Calculated properties

isolated neutral B–Ca diatomic system, lowest-lying state found, central collision (b = 0), energy in the centre-of-mass frame / scalar-relativistic MP2 (remark: not checked against measurements) / minimum internuclear distance at a collision energy of 1 eV: 1.859 Å / minimum internuclear distance at a collision energy of 3 eV: 1.644 Å / minimum internuclear distance at a collision energy of 10 eV: 1.257 Å / minimum internuclear distance at a collision energy of 30 eV: 0.976 Å / minimum internuclear distance at a collision energy of 100 eV: 0.726 Å / minimum internuclear distance at a collision energy of 300 eV: 0.4943 Å
hydroxylated monoclinic ZrO2(-111) surface with a bridging OH density of 4.5 nm⁻², reaction (O)2Zr(NMe2)2* + H2O → (O)2Zr(NMe2)(OH)* + HNMe2 (co-reactant's ligand exchange; following O-H* + Zr(NMe2)4 → O-Zr(NMe2)3* + HNMe2 and then O-H* + O-Zr(NMe2)3* → (O)2Zr(NMe2)2* + HNMe2; the grafted Zr is bonded to four O of the surface), surface cell area 1.33 nm² / r²SCAN+rVV10 / zero-point vibrational contribution to ΔE_ads in the pre-reaction state: 0.08 eV / ZPE contribution to the overall reaction energy, with reactants and products both at infinite separation: 0.13 eV
α-AlF3(01-12) at its fivefold-coordinated site, reaction Al(CH3)2* + F* + Al(CH3)3(g) → Al(CH3)3* + AlF(CH3)2(g) at a top Al atom (originally bonded to 5 F), surface unit cell of 1.92 nm² / rev-vdW-DF2//r²SCAN+rVV10 (remark: not checked against measurements; a state may be metastable; includes a rearrangement of the surface) / ΔE_rxn for the ligand-uptake step: 0.69 eV
gaseous SnFI, name: fluoroiodotin / ωB97X-D3(BJ) / harmonic wavenumber of normal mode 1 of 3 in order of increasing frequency: 134 cm^-1 / harmonic wavenumber of normal mode 2 of 3 in order of increasing frequency: 223 cm^-1 / harmonic wavenumber of normal mode 3 of 3 in order of increasing frequency: 593 cm^-1